First-principles data

LDA run on ZnSiO3 (C2/m), (100) surface, 17.8 Å film finished: surface energy per unit area = 2.04 J/m2
GGA-PBEsol run on tetragonal CdZnTe₂ (110) (I4̄2d), film thickness 4.5 Å finished: surface energy per unit area = 0.26 J/m2
r²SCAN run on orthorhombic iron monoboride (FeB) (Cmcm), (001) slab, film thickness 4.4 Å (remark: doubtful: it includes the strain energy of another functional's geometry) finished: surface energy per unit area = 3.09 J/m2
MACE-MPA-0 (machine-learned potential) run on Sc5InN6 (Cmmm), (010) surface, 13.7 Å film finished: surface energy per unit area = 1.39 J/m2
r²SCAN run on TiPtSiGe (Pmn21), (100) surface, 3.7 Å film (remark: doubtful: it includes the strain energy of another functional's geometry) finished: surface energy per unit area = 1.36 J/m2
GGA-PBEsol run on orthorhombic Ga₅P₄Sb (100) (Imm2), film thickness 4.0 Å (remark: doubtful: it includes the strain energy of another functional's geometry) finished: surface energy per unit area = 0.65 J/m2
PET-OMAD-S (machine-learned potential) run on monoclinic copper indium ditelluride (CuInTe₂) (C2/m), (010) slab, film thickness 4.1 Å finished: surface energy per unit area = 0.29 J/m2
EAM (force field) run on rhombohedral AlCu (101̄0) (R3̄m), film thickness 4.0 Å finished: surface energy per unit area = 1.51 J/m2
GGA-PBE run on trigonal Ga₂PSb (112̄0) (P3m1), film thickness 8.1 Å (remark: doubtful: it includes the strain energy of another functional's geometry) finished: surface energy per unit area = 0.35 J/m2
PET-OMat-S (machine-learned potential) run on rhombohedral TiHfCN (112̄0) (R3m), film thickness 9.4 Å finished: surface energy per unit area = 2.94 J/m2
LDA run on rock-salt lutetium monobismuthide (001), film thickness 12.3 Å (remark: doubtful: it includes the strain energy of another functional's geometry) finished: surface energy per unit area = 0.67 J/m2
AM05 run on cubic strontium disilicide (001), film thickness 6.6 Å (remark: doubtful: it includes the strain energy of another functional's geometry) finished: surface energy per unit area = 0.93 J/m2
GGA-PBE run on orthorhombic SiGeO₄ (100) (Cmmm), film thickness 12.3 Å finished: surface energy per unit area = 0.97 J/m2
GGA-PBEsol run on alpha-hafnium metal (0001), film thickness 17.7 Å (remark: doubtful: it includes the strain energy of another functional's geometry) finished: surface energy per unit area = 1.87 J/m2
AM05 run on MoSi2-type Ti₂Pd (100), film thickness 7.7 Å (remark: doubtful: it includes the strain energy of another functional's geometry) finished: surface energy per unit area = 2.47 J/m2
GGA-PBE run on MnP-type palladium monosilicide (010) (Pnma), film thickness 5.2 Å finished: surface energy per unit area = 1.23 J/m2